DFT results

compound & case & method & remark & result \\
\hline
amorphous In-Zn oxide (In:Zn = 2:1) & O atom (of a hydroxyl; neighbours Zn at 2.11 Å (which has 4 O), In at 2.35 Å (6 O), In at 2.44 Å (6 O); H at 0.972 Å; 0.97 Å from the defect) at interstitial H (charge +1; as a hydroxyl; nearest metals Zn at 2.4 Å, In at 2.8 Å, In at 2.8 Å, In at 2.9 Å and In at 3.2 Å) & LAK with a full core hole on r2SCAN geometries & such values missed their lab check; a learned potential made the glass & O K-edge absorption onset shift relative to the same atom without the defect 1.86 eV; shift of the intensity-weighted mean energy of the O K-edge absorption vs. the same atom with the defect absent 0.87 eV \\
a-InGaZnO$_4$ (low density, 5.24 g/cc) & O atom (of those within 4 Å) whose 1s level changes most at an O vacancy (charge 0) & LAK with a full core hole on r2SCAN geometries & such values missed their lab check; a learned potential made the glass; some sites aren't minima in HSE06; some sites include a lasting rearrangement of the glass & O K-edge absorption onset shift relative to the same atom without the defect, maximum over 33 sites 0.64 eV; 1σ scatter of the energy shift of the O K-edge XAS onset over 33 sites 0.36 eV; E$_{onset}$(defect) − E$_{onset}$(defect-free) for the O K edge of the same atom, averaged over the 4 sites bound to 1 Ga and 2 Zn -0.06 eV; E$_{onset}$(defect) − E$_{onset}$(defect-free) for the O K edge of the same atom, averaged over the 3 sites bound to 1 Ga and 3 Zn -0.30 eV; E$_{onset}$(defect) − E$_{onset}$(defect-free) for the O K edge of the same atom, averaged over the 5 sites bound to 1 In and 2 Ga -0.17 eV; edge-onset shift of the O K-edge X-ray absorption, same atom with versus without the defect, mean over 8 sites bonded to 1 In, 1 Ga and 1 Zn -0.30 eV \\
amorphous In-Ga-Zn oxide (In:Ga:Zn = 2:1:3) & O atom (of a hydroxyl; neighbours Zn at 1.97 Å (which has 4 O), Zn at 1.97 Å (4 O), Zn at 2.10 Å (4 O); H at 0.986 Å; 0.99 Å from the defect) at interstitial H (charge +1; as a hydroxyl; nearest metals Zn at 2.4 Å, Zn at 2.5 Å, Zn at 2.6 Å, Ga at 2.9 Å and Zn at 3.2 Å) & r2SCAN with half a core hole & such values missed their lab check; a learned potential made the glass; includes a lasting rearrangement of the glass & O K-edge absorption onset shift relative to the same atom without the defect 2.49 eV; shift of the intensity-weighted mean energy of the O K-edge absorption vs. the same atom with the defect absent 1.23 eV \\
non-crystalline Ga-Zn oxide of metal composition Ga:Zn = 2:1 & O atom (of a hydroxyl; neighbours Ga at 1.89 Å (which has 4 O), Zn at 2.15 Å (4 O), Zn at 2.15 Å (5 O); H at 0.977 Å; 0.98 Å from the defect) at interstitial H (charge +1; as a hydroxyl; nearest metals Ga at 2.3 Å, Zn at 2.6 Å, Zn at 2.6 Å, Ga at 3.1 Å and Zn at 3.1 Å) & LAK with a full core hole on r2SCAN geometries & such values missed their lab check; a learned potential made the glass & O K-edge absorption onset shift relative to the same atom without the defect 2.01 eV; shift of the intensity-weighted mean energy of the O K-edge absorption vs. the same atom with the defect absent 0.56 eV \\